Within DFT-LDA, W3MoS5Se3 (space group Pm) is found to have a calculated bandgap energy of 0.79 eV.
HfTiZr2O8 (space group I-42m) (+0.75% uniaxial strain along [001]) was studied in r2SCAN meta-GGA, where its volume per atom equals 11.0 Å^3/atom.
Within r2SCAN meta-GGA, EuNbO3 (space group Pm-3m) is found to have a maximum local spin moment of 6.550 μ_B.
CaCu5-type SrCu5 (space group P6/mmm) (-1% biaxial strain in the (0001) plane) was studied in DFT-LDA, where its DOS near E_F (about ±0.2 eV) equals 0.493 states/eV per atom, its energy relative to the unstrained structure equals 1.548 meV per atom and its ⟨σ_∥⟩ (tension positive) equals -1.470 GPa.
Within DFT (PBEsol), LiTiAg2 (space group Fm-3m) is found to have a density of 7.098 g/cm³, a mean nearest-neighbour distance of 2.739 Å, an a of 6.326 Å and a ⟨d_NN⟩ (Ag site, 8-fold coordination) of 2.739 Å.
Within PBE+U, Na2Ni2Zn4O7 (space group P4_2/mnm) is found to have a net magnetic moment μ of 0.00 μ_B/atom.
A 2D sheet of HfSeTe was studied in HSE06 hybrid DFT, where its calculated lowest direct bandgap equals 0.273 eV.
Within DFT-LDA, SiO2 (space group P6_222) (-1% biaxial strain in the (10-10) plane) is found to have an energy relative to the unstrained structure of 1.602 meV per atom and a ⟨σ_∥⟩ (tension positive) of -1.881 GPa.
Within DFT (PBE), Pb2ZrRuO6 (space group R3m) (on the lattice of Pb2ZrSnO6) (remark: doubtful) is found to have a maximum local spin moment of 1.397 μ_B.
Cs2GeCl3I3 (space group R3m) was studied in PET-OMat-S (machine-learned potential), where its volume per atom equals 41.4 Å^3/atom.
TiMo (space group Cmmm) (+3% uniaxial strain along [001], other dimensions held) was studied in MACE-MPA-0 (machine-learned potential), where its energy relative to the unstrained structure equals 11.25 meV per atom and its uniaxial stress σ (positive in tension) equals 7.308 GPa.
Within DFT (PBE), ScLaBiFeO6 (space group R3) (+0.8% biaxial strain in the (0001) plane) is found to have a net magnetic moment μ of 0.50 μ_B/atom.
ordered Mg0.5Zn0.5O (space group Pmc2_1) (-0.8% uniaxial strain along [100]) was studied in DFT (PBEsol), where its lowest Γ-point phonon frequency excluding acoustic modes (imaginary reported as negative) equals 94.96 1/cm.
karrooite (MgTi2O5) (space group Cmcm) was studied in optB88-vdW, where its calculated lowest direct bandgap equals 2.879 eV. Measurements on it find a band gap of 3.4 eV (pseudobrookite).
Within DFT (PBEsol), Ge2N2O (space group Imm2) (remark: doubtful) is found to have a mean nearest-neighbour distance of 1.793 Å.
CaFeSi2O6 (space group C2/c) (spins ferromagnetic) was studied in HSE06 hybrid DFT, where its net magnetic moment μ equals 0.40 μ_B/atom.